First-principles data

ZnPdLa4(1 0 1) [P4/mcc, no. 124] (7.0 Å film) was studied in r²SCAN, where its computed band gap equals 0.0 eV.